Computed values

## hydroxylated rutile SnO2(110), with 4.7 terminal OH and 4.7 bridging OH per nm², reaction O-[C3H9Si]* + Hf(NMe2)4 → O-Hf(NMe2)3* + [C3H9Si]NMe2 (Hf(NMe2)4 = tetrakis(dimethylamido)hafnium) at a full inhibitor layer of (dimethylamino)trimethylsilane (bound by SiMe3(NMe2) + H* → SiC3H9* + C2H7N; 2.3 per nm²), 1.29 nm² cell
r2SCAN+rVV10 results
remark: an unconfirmed saddle; may be too low, as electrons probably enter the slab's coarsely sampled conduction band; other bonds change too; sensitive to the slab's thickness
reacting Si-N distance at the transition state: 1.85 Å
reacting Hf-O distance at the transition state: 2.94 Å
reacting Si-O distance at the transition state: 1.62 Å
reacting Hf-N distance at the transition state: 2.34 Å

## bare (110) face of tungsten, reaction [C6H6N]* + HfCp2Me2 → Me* + [C6H6N]Hf(C5H5)2Me* (HfCp2Me2 = bis(cyclopentadienyl)dimethylhafnium) at a full inhibitor layer of aniline (bound by aniline → C6H6N* + ½ H2; 2.7 per nm²), 1.48 nm² surface unit cell
r2SCAN+rVV10 results
remark: not checked against measurements
ΔE_r for forming the adsorbed products from the non-interacting reactants: -1.10 eV

## clean (110) surface of NiAl, reaction BuSH → SH* + C4H9* (BuSH = butanethiol), 0.92 nm² surface unit cell, gas-phase pressure of 10 Pa
transition-state theory on rev-vdW-DF2//r2SCAN+rVV10 results
remark: this method missed its lab check on sticking probabilities; the product can fall back, so it assumes a further step that takes 1 s; with estimated vibrations
log10 of the net turnover frequency in s⁻¹ at 150 °C, neglecting competing reactions: -4.6
log10 of the net turnover frequency in s⁻¹ at 250 °C, neglecting competing reactions: -4.6
log10 of the net turnover frequency in s⁻¹ at 350 °C, neglecting competing reactions: -6.0
log10 of the net turnover frequency in s⁻¹ at 450 °C, neglecting competing reactions: -7.0

## amorphous Al2O3 with 7.2 OH per nm² after the reaction O-H* + Ru(C6H6)(chd) → O-Ru(C6H6)(chd·H)*, H2 adsorbed, 1.11 nm² surface unit cell, gas-phase pressure of 10 Pa
transition-state theory on r2SCAN+rVV10 results
remark: not checked against measurements; one patch of a glass that a learned potential made; the slab has a lower form
base-10 logarithm of the equilibrium fractional coverage of the intact adsorbate at 250 °C, without reactions: -7.6

## amorphous HfO2 with 6.7 OH per nm², reaction O-H* + HfCl4 → O-HfCl3* + HCl at a full inhibitor layer of dichlorodimethylsilane (bound by SiMe2Cl2 + H* → SiC2H6Cl* + HCl; 3.3 per nm²), less one molecule per cell,, 1.19 nm² cell
r2SCAN+rVV10 results
remark: one patch of a glass that a learned potential made
reacting H-Cl distance at the transition state: 1.33 Å
reacting Hf-O distance at the transition state: 1.96 Å
reacting O-H distance at the transition state: 1.78 Å
reacting Hf-Cl distance at the transition state: 2.80 Å

## hydroxyl-covered wurtzite ZnO(0001) (bridging OH coverage 5.6 nm⁻²), bis(ethylcyclopentadienyl)ruthenium adsorbed on a full inhibitor layer of butanethiol (bound by BuSH + OH* → C4H9S* + H2O; 5.5 per nm²), 1.44 nm² surface unit cell
rev-vdW-DF2//r2SCAN+rVV10 results
remark: not checked against measurements; the polar slab has an unscreened field
adsorption energy of the intact molecule, negative when bound: -0.42 eV

## model native oxide of Mo: a-MoO3, 4.1 OH nm⁻², H2 adsorbed on a full inhibitor layer of aniline (bound by aniline + OH* → C6H6N* + H2O; 2.7 per nm²), 1.46 nm² surface unit cell, gas-phase pressure of 10 Pa
transition-state theory on r2SCAN+rVV10 results
remark: this method missed its lab check on layers' densities and losses; one patch of a glass that a learned potential made
base-10 logarithm of the equilibrium fractional coverage of the intact adsorbate at 250 °C, without reactions: -7.1

## methylated amorphous SiO2 (a model of SiOCH), with 2.8 Si-CH3 and 1.4 OH per nm², carrying the product of O-H* + MoCp2H2 → O-MoH2(C5H5)* + CpH, H2 adsorbed, 1.45 nm² surface unit cell, gas-phase pressure of 10 Pa
transition-state theory on HSE06-D3(BJ)//r2SCAN+rVV10 results
remark: not checked against measurements; one patch of a glass that a learned potential made; the slab may have a lower form
base-10 logarithm of the equilibrium fractional coverage of the intact adsorbate at 250 °C, without reactions: -8.8